First-principles data

potassium hexafluoroarsenate (space group Fm$\bar{3}$m); r²SCAN; magnetic moment per atom: 0.00 μ_B/atom
Gd$_{2}$Fe$_{9}$Al$_{8}$ (space group R$\bar{3}$m); r²SCAN; formation energy: -0.31 eV atom⁻¹
Na$_{2}$Cu$_{7}$S$_{8}$ (space group R$\bar{3}$m); r²SCAN; volume: 17.0 Å^3/atom
VOF3 (space group Cmcm); r2SCAN+D4; magnetic moment per atom: 0.00 μ_B/atom
Y$_{3}$Mg (space group Pm$\bar{3}$m); r²SCAN; modulus of rigidity (G): 13 GPa; Young's modulus: 34 GPa
Li$_{2}$TiN$_{2}$ (space group P$\bar{3}$m1); PBE; formation energy: -1.05 eV atom⁻¹
Ti$_{3}$VC$_{3}$N (space group Pm$\bar{3}$m); r²SCAN; D$_{calc}$: 5.28 g/cm^3; signed distance to the hull of all other phases (positive above): 17 meV atom⁻¹; energy of cohesion: 6.93 eV atom⁻¹; density of states at the Fermi energy: 0.35 per eV per atom
BaCu$_{2}$Te$_{2}$ (space group Pnma); r²SCAN; D$_{calc}$: 6.67 g/cm^3; signed distance to the hull of all other phases (positive above): 28 meV atom⁻¹; energy of cohesion: 3.74 eV atom⁻¹
Mn$_{2}$Al$_{3}$Si (space group C2); PBE; magnetic moment per atom: 0.17 μ_B/atom
HgPt(CN)$_{2}$ (space group Fddd); r2SCAN+rVV10; D$_{calc}$: 7.43 g/cm^3; signed distance to the hull of all other phases (positive above): 604 meV atom⁻¹; energy of cohesion: 4.75 eV atom⁻¹
Rb$_{2}$CrBr$_{4}$ (space group P4/mmm); r2SCAN+rVV10; formation energy: -1.55 eV atom⁻¹
La$_{2}$MnTiO$_{6}$ (space group Fm$\bar{3}$m); r2SCAN+U; magnetic moment per atom: 0.00 μ_B/atom
CaMg$_{3}$VO$_{5}$ (space group R3m); r²SCAN; largest site-resolved magnetic moment: 2.06 μB; saturation magnetisation μ_0M_s: 0.00 T; FM stabilisation energy against the most favourable competing order: -300 meV per magnetic atom
ordered Cs$_{0.5}$Li$_{1.5}$CdS$_{2}$ (space group I$\bar{4}$m2); HSE06; calculated direct band gap: 3.21 eV; D$_{calc}$: 3.64 g/cm^3; signed distance to the hull of all other phases (positive above): 28 meV atom⁻¹
InSiI$_{5}$ (space group P$\bar{1}$); r2SCAN+rVV10; volume: 42.8 Å^3/atom
MnSnF8 (space group Cmmm); r2SCAN+rVV10; calculated electronic band gap: 1.59 eV